We ran r²SCAN on MgZn2 (space group C2/c) and found that its shortest distance between zinc and a neighbouring atom is 2.691 Å. We ran GGA-PBEsol on ZnSiO3 (space group Cm, no. 8) and found that its shortest distance between zinc and a neighbouring atom is 1.825 Å. We ran GGA-PBEsol on Zn2SSe (space group Cm, no. 8) and found that its shortest distance between zinc and a neighbouring atom is 2.316 Å.